First-principles data

Compound & Space group & Theory & Remark & ΔE_mix vs. Pm-3m Mn3Co and Pm-3m Mn3Pt [meV atom⁻¹] \\
\hline
Mn9CoPt2 & P-3m1 & AM05 & not the ground state; doubtful: it includes the strain energy of another functional's geometry & 5.603 \\